Ba2MnB2O6 (#12), ferromagnetic order
functional: r2SCAN
remark: doubtful
hole conductivity effective mass (directional harmonic mean): 1.898 m0

ordered CuGa0.5Al0.5Se2 (#39), +3.6% isotropic strain within the (001) plane
functional: HSE06
theoretical energy band gap: 0.84 eV
measured: unstrained CuGa0.5Al0.5Se2 (alloy): band gap 2.21 eV (single crystal, 10 K, from A exciton series, wavelength-modulated reflectivity)

Nb10Si7 (P-31m)
functional: r2SCAN
ΔH_f: -0.67 eV/atom

Cd2SeTe (Pmmn)
functional: r2SCAN
reflectivity at 589 nm: 34.71 %
refractive index at 589 nm: 3.809
absorption index k at 589 nm: 0.456
refractive index at 193 nm: 1.106
absorption index k at 193 nm: 1.756